fcc Ti | GFN1-xTB (tight binding) | energy relative to the body-centred cubic (bcc) structure -144.1 meV per atom
Yb in P63/mmc | PET-OMat-S (machine-learned potential) | energy relative to the body-centred cubic (bcc) structure -127.9 meV per atom
In in P63/mmc, no. 194, starting from the P63/mmc structure | PW91 (remark: doubtful: it includes the strain energy of another functional's geometry) | energy relative to the body-centred cubic (bcc) structure -6.72 meV per atom
face-centered cubic Mo | r²SCAN (remark: doubtful: it includes the strain energy of another functional's geometry) | energy relative to the body-centred cubic (bcc) structure 495.7 meV per atom
fcc Cu | MACE-MPA-0 (machine-learned potential) | energy relative to the body-centred cubic (bcc) structure -35.49 meV per atom
fcc K | PET-MAD-S 1.6 (machine-learned potential) | energy relative to the body-centred cubic (bcc) structure -0.22 meV per atom
fcc Nb | MACE-MPA-0 (machine-learned potential) | energy relative to the body-centred cubic (bcc) structure 297.7 meV per atom
Be in P63/mmc | GGA-PBEsol (remark: doubtful: it includes the strain energy of another functional's geometry) | energy relative to the body-centred cubic (bcc) structure -99.93 meV per atom
Ta in Fm-3m | PW91 (remark: doubtful: it includes the strain energy of another functional's geometry) | energy relative to the body-centred cubic (bcc) structure 244.7 meV per atom
gamma-Ni | GGA-PBE (remark: doubtful: it includes the strain energy of another functional's geometry) | energy relative to the body-centred cubic (bcc) structure -102.6 meV per atom
4H-Ag in P63/mmc, no. 194 | LDA (remark: doubtful: it includes the strain energy of another functional's geometry) | energy relative to the body-centred cubic (bcc) structure -30.88 meV per atom
hcp Cs | MACE-MPA-0 (machine-learned potential) (remark: doubtful: it relaxed to a cell whose proportions differ from the given one's by over 8%) | energy relative to the body-centred cubic (bcc) structure 13.53 meV per atom